First-principles data

| Crystal | Case | Functional | Remark | Solution energy (from the free gas, negative if bound) [eV] |
|---|---|---|---|---|
| amorphous GeS2 network | one triplet O2 molecule, lowest-energy solute site in one amorphous cell, centred 3.74 Å from the nearest atom of the solute-free host, minimum solute–host separation r(O–S) = 3.37 Å | rev-vdW-DF2 on r²SCAN+rVV10 geometries | not checked against measurements; a learned potential made the glass; the search can miss sites where the gas takes an electron or reacts | -0.25 |